Computed values

Sr2BiSbO6 [R-3] was studied in HSE, where its theoretical energy band gap equals 3.32 eV.
Within LDA, Al₃Co₂Ni [I4/mmm] (remark: doubtful) is found to have a formation enthalpy of -0.68 eV atom⁻¹.
Within PET-MAD-S 1.6 (machine-learned potential), Ga₄Nb₃ [Immm] is found to have an isotropic shear modulus μ (Hill approximation) of 67.41 GPa, an E_VRH of 175.0 GPa, a VRH Poisson's ratio of 0.298, a longitudinal sound speed in the polycrystalline material of 5.396 km s⁻¹, a transverse wave speed cT in a polycrystalline solid of 2.895 km s⁻¹ and an elastic-constant Debye temperature TD of 378.5 K.
Within GGA-PBEsol, ordered Cs₀.₅Na₀.₅CdSb [P3̄m1] (uniaxial strain ∥ [11̄00]: +1.5%) is found to have a volume of 31.7 Å3/atom.
Within GGA-PBEsol, ordered Mg₀.₅Cd₀.₅S [Cm] is found to have a theoretical direct band gap of 2.022 eV.
Within MACE-MPA-0 (machine-learned potential), AlO₃V [P6₃/mmc] (remark: without LO-TO splitting) is found to have an ω_max(Γ) of 575 cm-1.
Within r²SCAN, Pb₃S₄Zn [P4̄3m] (lattice parameters set to Pb₃ZnSe₄ values) is found to have an energy at which optical absorption first reaches 10 per micrometre of 2.130 eV, a power reflection coefficient at 589 nm of 28.36 %, a n(589 nm) of 3.213, an optical extinction coefficient at a wavelength of 589 nm of 0.437, a n(193 nm) of 1.247 and an optical extinction coefficient at a wavelength of 193 nm of 1.433.
platinum monosulfide [F4̄3m] was studied in RPA@r²SCAN, where its total energy with respect to the P42/mmc structure equals 629.5 meV per atom.